Calculated properties

InGaZnO4 with an amorphous structure, O atom (bonded to 2 Ga and 1 Zn; 3.25 Å from the defect) at an O vacancy (charge 0; the missing O was bonded to 2 In and 1 Zn; nearest metals In at 1.8 Å, In at 1.8 Å, Zn at 2.9 Å, Zn at 3.4 Å and Ga at 3.6 Å) | r2SCAN (remark: not checked against measurements; a learned potential made the glass; with the core hole its sign may differ) | initial-state contribution to the O 1s binding energy shift from the average over O atoms in the defect-free film 0.57 eV | ΔEB(O 1s, initial state) with respect to the same site in the defect-free cell -0.05 eV